First-principles data

Q: What does r2SCAN+D4 give for a CaBe$_2$N$_2$(100) slab (I4/mcm, tetragonal) (8.3 Å thick layer)?
A: The ionization energy is 5.12 eV.

Q: What does HSEsol give for the (010) surface of Cd3O2S (Cc) (11.3 Å film)?
A: The ionization energy is 6.64 eV.

Task: estimate the HSE12 result for a SrHN(010) slab (Pnma, orthorhombic) (3.9 Å thick layer).
Answer: ionization energy 3.81 eV

Task: estimate the vdW-DF3-opt2 result for an ordered GeSe$_{0.5}$Te$_{0.5}$(010) slab (Cm, monoclinic) (8.1 Å thick layer).
Answer: ionization energy 5.12 eV

Task: estimate the HSE12 result for a (001) film of AgBS2 (about 9 Å thick (on the ordered crystal's own axes), with Te for the outermost S).
Answer: ionization energy 6.38 eV

Q: What does DFT-r2SCAN give for a Ce$_2$N$_2$Se(10$\bar{1}$1) slab (P$\bar{3}$m1, trigonal) (12.1 Å thick layer)?
A: The ionization energy is 2.77 eV.

Task: estimate the DFT-PBEsol result for an YAgS$_2$(100) slab (P2/m, monoclinic) (13.0 Å thick layer).
Answer: ionization energy 5.11 eV

Q: What does DFT-r2SCAN give for the (100) surface of KCO2H (Cmcm) (11.7 Å film)?
A: The ionization energy is 7.12 eV.

Task: estimate the DFT-HSE06 result for a TaVO$_5$(100) slab (P4/n, tetragonal) (6.8 Å thick layer).
Answer: ionization energy 8.55 eV

Q: What does TASK give for the (001) surface of Rb2CdO2 (Pbcn) (9.4 Å film)?
A: The ionization energy is 2.78 eV.

Task: estimate the HISS result for a CaMg$_2$P$_2$O$_8$(10$\bar{1}$1) slab (P$\bar{3}$, trigonal) (7.7 Å thick layer).
Answer: ionization energy 8.45 eV

Q: What does DFT-HSE06 give for the (001) surface of BiTeS (C2/m) (16.9 Å film)?
A: The ionization energy is 4.73 eV.

Q: What does WC give for a Mg$_3$BN$_3$(0001) slab (P6$_3$/m, hexagonal) (11.2 Å thick layer)?
A: The ionization energy is 4.88 eV.

Q: What does DFT (LDA) give for the (001) surface of perovskite SrIrO3 (Pnma) (11.0 Å film)?
A: The ionization energy is 5.24 eV.

Q: What does WC give for a PbAl$_2$ZrO$_6$(11$\bar{2}$0) slab (P$\bar{3}$m1, trigonal) (6.9 Å thick layer)?
A: The ionization energy is 4.60 eV.

Task: estimate the DFT-r2SCAN result for the (100) surface of GaAlNAs (Pmn21) (6.9 Å film).
Answer: ionization energy 5.36 eV

Q: What does rVV10 give for a RbKS(110) slab (Pnma, orthorhombic) (10.6 Å thick layer)?
A: The ionization energy is 3.22 eV.

Task: estimate the DFT (LDA) result for the (100) surface of OsSbTe (P21/c) (12.1 Å film).
Answer: ionization energy 4.95 eV

Task: estimate the DFT-r2SCAN result for the (10-11) surface of CaZn2Bi2 (P-3m1) (7.0 Å film).
Answer: ionization energy 4.33 eV

Task: estimate the HSE12 result for a NaLi$_2$LaP$_2$(11$\bar{2}$0) slab (P$\bar{3}$m1, trigonal) (8.6 Å thick layer).
Answer: ionization energy 4.13 eV

Q: What does TM give for a CaAg$_2$S$_2$(10$\bar{1}$1) slab (P$\bar{3}$m1, trigonal) (9.5 Å thick layer)?
A: The ionization energy is 4.68 eV.

Q: What does DFT-r2SCAN give for a KGdS$_2$(11$\bar{2}$0) slab (R$\bar{3}$m, rhombohedral) (8.1 Å thick layer)?
A: The ionization energy is 4.75 eV.

Task: estimate the mBEEF result for an AgAuAl$_2$O$_4$(11$\bar{2}$0) slab (P$\bar{6}$m2, hexagonal) (5.8 Å thick layer).
Answer: ionization energy 4.68 eV

Task: estimate the N12-SX result for a CdPo(110) slab (F$\bar{4}$3m, cubic) (14.2 Å thick layer).
Answer: ionization energy 4.99 eV

Q: What does r2SCAN+D3(BJ)-ATM give for the (010) surface of Ca2ScSbO6 (P21/c) (5.6 Å film)?
A: The ionization energy is 5.81 eV.

Q: What does DFT-PBEsol give for a Cs$_2$UO$_4$(100) slab (I4/mmm, tetragonal) (8.7 Å thick layer)?
A: The ionization energy is 3.57 eV.

Q: What does WC give for a wolframite-type GaNbO$_4$(010) slab (16.7 Å thick layer)?
A: The ionization energy is 7.37 eV.

Q: What does WC give for an Ag$_2$SiTe$_3$(010) slab (P2$_1$/c, monoclinic) (7.3 Å thick layer)?
A: The ionization energy is 5.03 eV.

Q: What does HISS give for a SrSiV$_2$O$_8$(10$\bar{1}$0) slab (P$\bar{3}$, trigonal) (13.8 Å thick layer)?
A: The ionization energy is 10.06 eV.

Q: What does DFT-r2SCAN give for a HgZn$_2$Te$_3$(010) slab (Cc, monoclinic) (19.8 Å thick layer)?
A: The ionization energy is 5.28 eV.

Q: What does HISS give for a CuGeO$_3$(010) slab (P2$_1$/c, monoclinic) (6.8 Å thick layer)?
A: The ionization energy is 8.82 eV.

Q: What does HSE12s give for a K$_2$NaScF$_6$(100) slab (I4/m, tetragonal) (8.9 Å thick layer)?
A: The ionization energy is 8.68 eV.